DFT results

Within DFT-r2SCAN, an H atom (neighbours Zn at 1.56 Å (which has 3 O), Zn at 1.75 Å (2 O); nearest O at 2.81 and 2.85 Å) at an O vacancy holding one H (charge 0; as H on metal; the missing O was bonded to 1 Ga and 3 Zn; nearest metals Zn at 1.5 Å, Zn at 1.9 Å, Zn at 2.3 Å, Ga at 2.5 Å and In at 3.6 Å) in amorphous mixed oxide of indium, gallium and zinc in the atomic proportions 1:3:6 (remark: not checked against measurements; a learned potential made the glass; it may ionize in a larger cell; this form is never the stable one in HSE06) is found to have a ¹H isotropic hyperfine coupling constant of 59.7 MHz, a principal value of A(¹H) with the smallest magnitude of 55.3 MHz, a ¹H hyperfine coupling tensor principal component (intermediate in magnitude) of 55.9 MHz and a strongest principal hyperfine coupling to the hydrogen-1 nucleus of 67.8 MHz. An H atom (neighbours Zn at 1.64 Å (which has 2 O), In at 2.01 Å (4 O); nearest O at 2.74 and 2.80 Å) at an O vacancy holding one H (charge 0; as H on metal; the missing O was bonded to 1 In and 2 Zn; nearest metals Zn at 1.5 Å, Zn at 2.2 Å, In at 2.3 Å, Ga at 3.0 Å and Zn at 3.4 Å) in amorphous InGaZnO4 with a low mass density of 5.53 g cm⁻³ was studied in DFT-r2SCAN (remark: not checked against measurements; a learned potential made the glass; it may ionize in a larger cell; this form is never the stable one in HSE06), where its ¹H isotropic hyperfine coupling constant equals 148 MHz, its principal value of A(¹H) with the smallest magnitude equals 141 MHz, its ¹H hyperfine coupling tensor principal component (intermediate in magnitude) equals 143 MHz and its strongest principal hyperfine coupling to the hydrogen-1 nucleus equals 160 MHz. Within HSE06 on r²SCAN geometries, an H atom (neighbours Zn at 1.69 Å (which has 3 O), Zn at 1.75 Å (4 O); nearest O at 2.57 and 2.82 Å) at an O vacancy with one H 4.7 Å away (charge 0; as H on metal; the missing O was bonded to 1 In and 2 Zn; the metals nearest to the vacant site are In at 1.6 Å, Zn at 2.2 Å, Zn at 2.4 Å, Zn at 3.1 Å and Ga at 3.4 Å) in amorphous In-Ga-Zn oxide (In:Ga:Zn = 1:1:2) (remark: not checked against measurements; a learned potential made the glass; it may ionize in a larger cell; this form is never the stable one in HSE06) is found to have a ¹H isotropic hyperfine coupling constant of 9.7 MHz, a principal value of A(¹H) with the smallest magnitude of 8.8 MHz, a ¹H hyperfine coupling tensor principal component (intermediate in magnitude) of 9.3 MHz and a strongest principal hyperfine coupling to the hydrogen-1 nucleus of 10.9 MHz. An H atom (neighbours Zn at 1.72 Å (which has 3 O), Zn at 1.79 Å (3 O); nearest O at 2.59 and 2.70 Å) at an O vacancy holding one H (charge 0; as H on metal; the missing O was bonded to 1 In, 1 Ga and 2 Zn; nearest metals Ga at 1.6 Å, In at 2.0 Å, Zn at 2.6 Å, Zn at 2.7 Å and Zn at 2.7 Å) in amorphous mixed oxide of indium, gallium and zinc in the atomic proportions 5:1:6 was studied in DFT-r2SCAN (remark: not checked against measurements; a learned potential made the glass; it may ionize in a larger cell; this form is never the stable one in HSE06), where its ¹H isotropic hyperfine coupling constant equals 111 MHz, its principal value of A(¹H) with the smallest magnitude equals 107 MHz, its ¹H hyperfine coupling tensor principal component (intermediate in magnitude) equals 109 MHz and its strongest principal hyperfine coupling to the hydrogen-1 nucleus equals 118 MHz.